Relaxed structures from a DFT study of Y on La's site next to Zr on La's site in La2O3 (P-3m1)

They can include metastable forms, forms that only their symmetry keeps from distorting, and reference structures, such as a clean host or a free molecule. Many lattices were held, and may come from another functional. Learned potentials proposed many of the starting structures, and made any amorphous part.

A supercell with the defect (46 La, 72 O, 1 Y and 1 Zr atoms, net moment 1 μB), relaxed in HSE06:
120
Lattice="0 13.6321 0 11.8057 -6.816 0 0 -6.816 -12.254" pbc="T T T"
O 7.829 -6.809 -12.228
O 7.913 0.007 -12.228
O 0.051 0.081 -12.212
O 3.884 0.08 -12.213
La 9.867 -7.95 -10.766
La 5.874 -1.135 -10.766
La 5.933 -7.984 -10.745
La 7.825 -4.597 -10.746
La 0.051 -4.527 -10.661
La 3.885 -4.527 -10.662
La 11.783 -4.539 -10.735
La 9.809 -1.168 -10.745
La 1.968 -1.021 -10.724
La 7.917 2.218 -10.746
La 3.958 2.277 -10.735
La 1.968 5.692 -10.696
O 7.89 -9.129 -10.173
O 7.852 -2.313 -10.172
O 5.829 -5.704 -10.066
O 9.81 -5.68 -10.117
O 11.787 -2.26 -10.084
O 0.039 -2.244 -10.081
O 3.896 -2.244 -10.081
O 5.931 1.136 -10.117
O 9.912 1.112 -10.067
O 1.968 1.201 -10.061
O 3.954 4.555 -10.084
O 1.968 -5.702 -9.924
O 9.795 -7.98 -8.401
O 5.947 -1.164 -8.401
O 5.943 -7.971 -8.331
O 11.801 -4.553 -8.281
O 7.783 -4.549 -8.321
O 9.798 -1.155 -8.33
O 1.968 -1.046 -8.279
O 3.941 2.263 -8.282
O 7.958 2.266 -8.321
O 1.968 5.632 -8.249
O 0.05 -4.498 -8.126
O 3.886 -4.498 -8.126
La 9.796 -5.699 -7.661
La 7.857 -2.298 -7.669
La 5.945 1.117 -7.661
La 7.884 4.518 -7.669
La 11.785 -8.972 -7.6
La 5.863 -5.712 -7.62
La 11.763 -2.29 -7.636
La 3.956 -2.157 -7.6
La 9.878 1.104 -7.62
La 1.968 1.176 -7.584
La 3.979 4.526 -7.636
La 1.968 7.845 -7.58
O 11.386 -6.823 -6.259
O 4.355 -0.007 -6.259
O 11.766 -0.113 -6.166
O 3.975 6.702 -6.166
O 7.849 -6.82 -6.103
O 9.787 -3.412 -6.148
O 7.892 -0.004 -6.102
O 1.968 3.367 -6.083
O 5.953 3.404 -6.148
O 5.903 -3.309 -6.034
O 9.837 3.507 -6.034
O 1.968 -2.911 -5.84
O 1.968 0.639 -4.693
La 0.034 2.139 -4.659
La 3.901 2.139 -4.658
La 9.793 -7.905 -4.615
La 7.863 -4.515 -4.584
La 3.916 -4.439 -4.557
La 5.947 -1.089 -4.615
La 9.862 -1.143 -4.584
La 7.878 2.301 -4.585
La 1.968 5.597 -4.612
La 5.879 5.673 -4.583
La 0.02 9.192 -4.557
Zr 1.967 -1.396 -4.343
O 1.968 7.912 -4.088
O 11.802 -2.364 -3.957
O 0.055 -2.083 -3.954
O 3.88 -2.083 -3.953
O 9.865 1.154 -3.958
O 3.94 4.452 -3.956
O 5.876 7.97 -3.958
O 9.834 -5.632 -3.906
O 7.897 -2.257 -3.894
O 5.907 1.184 -3.906
O 7.844 4.558 -3.894
O 1.967 -0.907 -2.281
O 0.219 2.126 -2.288
O 3.716 2.126 -2.288
O 11.758 2.292 -2.194
O 1.968 5.66 -2.165
O 3.984 9.109 -2.193
O 7.887 -4.54 -2.132
O 9.881 -1.154 -2.118
O 5.877 -1.125 -2.11
O 7.855 2.276 -2.132
O 5.861 5.662 -2.117
O 9.864 5.691 -2.111
La 0.024 4.431 -1.561
La 3.911 4.431 -1.561
La 1.968 7.998 -1.581
La 9.913 -5.659 -1.524
La 7.846 -2.259 -1.503
La 3.853 -2.239 -1.516
La 9.835 1.147 -1.511
La 5.828 1.158 -1.524
La 7.895 4.557 -1.503
La 5.907 7.963 -1.511
La 0.082 11.392 -1.516
Y 1.968 1.116 -1.297
O 10.012 -3.503 -0.062
O 5.729 3.313 -0.061
O 1.968 10.317 -0.059
O 0.224 0.083 -0.012
O 3.711 0.083 -0.013
O 1.968 3.156 -0.017
O 9.861 3.403 -0.005
O 5.881 10.219 -0.004
